{"formula": "bare Ru(0001)", "case": "band of the antisymmetric N-C stretch of CH3 bonded to N (mixed with the rock of CH3 bonded to N; the 2nd highest in wavenumber of 3 such; one mode per cell) at the reacting site after the step Ti(NMe2)4 → Ti(NMe2)3* + NMe2*, 1.0 nm² cell", "xc": "r2SCAN+rVV10", "remark": "such values missed their lab check in r2SCAN+rVV10; the product may have lower forms", "harmonic frequency [1/cm]": 1128}
{"formula": "reaction Me-amd* → CH3NC(CH2)NCH3* + H* on Al/Cu-terminated θ-CuAl2(101)", "case": "Me-amd: N,N'-dimethylacetamidinate", "xc": "r2SCAN+rVV10//rev-vdW-DF2", "remark": "not checked against measurements", "ΔE of reaction with adsorbates at infinite separation [eV]": 0.50}
{"formula": "SiHI3 adsorbed on Mo/Si-terminated tetragonal MoSi2(110)", "xc": "rev-vdW-DF2", "remark": "this method missed its lab check on binding energies; some starts fell apart, so it may be short-lived", "Gibbs adsorption energy within the harmonic approximation at 200 °C and 10 Pa [eV]": -1.70, "Gibbs adsorption energy within the harmonic approximation at 300 °C and 10 Pa [eV]": -1.42, "Gibbs adsorption energy within the harmonic approximation at 400 °C and 10 Pa [eV]": -1.15}
{"formula": "BN (boron nitride)", "sg": "P63/mmc", "case": "layered hexagonal form, shear on (0001) in [1-100], remaining stress components zero", "xc": "rev-vdW-DF2", "remark": "the same calculation in r2SCAN+rVV10 missed its lab check", "ideal shear strength (first maximum of the true stress) [GPa]": 0.32}
{"formula": "zinc-blende GaAs", "sg": "F-43m", "case": "interstitial Mo, net spin 1 μB at charge +1 and 0 μB at charge 0", "xc": "HISS", "remark": "from an extrapolated curve; such barriers missed their lab check, and real ones can be far lower", "classical hole-capture energy barrier from the crossing of the configuration-coordinate curves, initial charge 0 [eV]": 1.51}
{"formula": "TS for the homogeneous vapor-phase exchange of ligands that converts BBr3 and Al(CH3)2Cl into BBr2Cl and Al(CH3)2Br", "case": "singlet pathway, elementary step 1 of 2", "xc": "ωB97X-D3(BJ)", "r_Al–Br (bond formed during the reaction) [Å]": 2.66, "Al–Br Mayer BO (bond made in the reaction)": 0.35}
{"formula": "monoclinic hafnium dioxide", "case": "Ba-Ta pair (Ba_{Hf}–Ta_{Hf}), lowest-energy structure taken separately for each charge", "xc": "DFT-r2SCAN", "remark": "the supercell may bias an open shell's anisotropy; not checked against measurements", "lowest principal value of the elastic dipole tensor for q = -2, EF = E_VBM (positive = expansive) [eV]": 14.6, "elastic dipole P_mid (intermediate eigenvalue, positive for outward expansion of the crystal), charge -2, EF = VBM [eV]": 23.5, "highest elastic dipole principal value for the defect with charge -2, Fermi level at the top of the valence band (expansion positive) [eV]": 34.6}
{"formula": "wurtzite ZnO", "sg": "P63mc", "case": "B on O's site", "xc": "DD-RSH-CAM", "remark": "this charge state isn't settled", "shortest B–O separation, defect charge +5 [Å]": 1.37, "off-center displacement of B (charge state +5) [Å]": 3.07, "off-center displacement of B (charge state +3) [Å]": 3.10}
{"formula": "one adsorbed Hf atom on an Rh(110) substrate", "xc": "transition-state theory on PBEsol", "remark": "the same calculation in r2SCAN+rVV10 missed its lab check on barriers; the adatom is metastable, as it's lower once it enters or rearranges the surface; the prefactor is assumed, and may be tenfold off", "adatom-surface atom exchange rate per path at 25 °C [s⁻¹]": 9100, "adatom-surface atom exchange rate per path at 100 °C [s⁻¹]": 390000, "adatom-surface atom exchange rate per path at 250 °C [s⁻¹]": 2.8e+07, "adatom-surface atom exchange rate per path at 400 °C [s⁻¹]": 3e+08}
{"formula": "Si0.5Ge0.5(100) decorated with OH on each dimer's Si atom and H on its Ge atom, zigzag along the row", "case": "band of the Ge-H stretch of GeH bonded to Ge and two Si (one mode per cell) at the reacting site before the step O-H* + MoO2Cl2 → O-MoO2Cl* + HCl, simulation cell of 1.2 nm²", "xc": "r2SCAN+rVV10", "remark": "one random arrangement of the alloy", "average length of the stretching bonds [Å]": 1.545, "longitudinal Cartesian force constant between the bonded atoms [eV/Å²]": 14.6}
{"formula": "hafnium-doped 2H-WSe2 (P63/mmc) at a doping level of 6.7×10²⁰ atoms/cm³ (4.17% W-site substitution)", "case": "layered bulk crystal, periodically repeated neutral dopants, lattice parameters fixed at the undoped r2SCAN+rVV10 values", "xc": "r2SCAN+rVV10", "remark": "not checked against measurements; rough, as the carriers share unlike valleys", "direction-averaged linear strain of the lattice at zero stress [%]": 0.135, "stress-free strain along c [%]": -0.727, "basal-plane strain upon cell relaxation [%]": 0.567, "relative change in lattice parameter per unit dopant concentration [Å3]": 2.02, "calculated band gap change due to dopant-induced lattice strain alone [eV]": -0.040}
{"formula": "tetragonal strontium titanium oxide", "case": "vacancy on the Ti sublattice (V_{Ti}), net magnetization 1 μB (q = -1), 0 μB (q = -2), metastable geometry for q = -1", "xc": "DFT-HSE06", "remark": "one charge is never the lowest (negative U); depends on the cell's size; may include a distortion of the host itself; from an extrapolated curve; such values missed their lab check", "lattice relaxation energy in charge state -1, starting from the relaxed structure of charge state -2 [eV]": 1.38, "Huang–Rhys factor S for relaxation in charge state -1 from the geometry of charge state -2": 39}
{"formula": "NbB2 (niobium diboride)", "sg": "P6/mmm", "case": "vacancy-mediated Fe diffusion, on the Nb sublattice, in a pair with one Nb vacancy", "xc": "DFT-r2SCAN", "Bader charge on Fe at the saddle point [e]": 0.48, "local magnetic moment on Fe in the transition state [Bohr magnetons]": 2.11, "defect relaxation volume in the saddle-point configuration [Å3]": -0.5, "shortest Fe–B separation in the transition-state geometry [Å]": 2.11, "shortest Fe–Nb separation in the transition-state geometry [Å]": 2.54}
{"formula": "step HI* → H* + I* on the Si-terminated NiSi2(111) surface with an I precoverage of 6.9 nm⁻²", "case": "A = 1.15 nm²", "xc": "optB88-vdW//rev-vdW-DF2", "remark": "the same calculation in rev-vdW-DF2 missed its lab check on clean surfaces' barriers; any barrier to entering the layer is left out", "apparent activation energy relative to the gas-phase reactant [eV]": 0.11}
{"formula": "CH3OH* → CH3O* + H* on the Al-terminated D0₂₃ ZrAl3(110) surface", "xc": "rev-vdW-DF2", "remark": "not checked against measurements", "ΔE of reaction with adsorbates at infinite separation [eV]": -1.32}
{"formula": "RuTi", "sg": "Pm-3m", "case": "vacancy-mediated Si diffusion, Ru-substitutional, in a pair with V_Ru, rich limits at Δμi = 0 or zero vacancy formation energy, whichever is reached first, without other compounds", "xc": "PBEsol on r2SCAN geometries", "remark": "the same calculation in r2SCAN missed its lab check; a structure wasn't relaxed in its final electronic state; an upper bound; diffusion in real samples may be far faster", "Ea for diffusion, equilibrium cv, Ru-rich [eV]": 6.53, "Ea for diffusion, equilibrium cv, Ti-rich [eV]": 5.02}